DFT results

compound & space group & method & density of states within about 0.4 eV of the Fermi energy [states/eV per atom] \\
\hline
intermetallic Ca$_2$Pd$_3$Ga & R-3m, no. 166 & AM05 & 0.392 \\
Cu$_2$GeTe$_3$ & Cmc2$_1$, no. 36 & PBEsol & 0.303 \\